Calculated properties

a-GeS2, one CO2 molecule, one amorphous cell, at the diffusion path's bottleneck, nearest atom 1.87 Å from its center in the gas-free matrix, minimum penetrant–matrix distance O–S 2.87 Å; r²SCAN+rVV10 (remark: not checked against measurements; a learned potential made the glass; a structure isn't fully relaxed); migration barrier from the lowest-energy site to the highest saddle point on the most favorable path through the glass 0.75 eV